Calculated properties

We ran r2SCAN+rVV10 on RbInAl2Cl8 (space group R-3) and found that its EFG tensor eigenvalue Vzz for Rb is -3.02 ×10²¹ V/m², its EFG asymmetry parameter η at the Rb site is 0.00, its magnitude of the Rb quadrupole coupling constant is 9.75 MHz, its Rb NQR frequency ν_NQR (highest line) is 4.87 MHz, its EFG tensor eigenvalue Vzz for In is 0.47 ×10²¹ V/m² and its EFG asymmetry parameter η at the In site is 0.00.